Computed values

| Crystal | Method | Remark | Ionic part of the static dielectric constant |
|---|---|---|---|
| amorphous Ga-Sn-Zn-O (Ga:Sn:Zn = 1:2:4) | DFT-r2SCAN | a learned potential made the glass; not checked against measurements; sensitive to soft modes | 9.5 |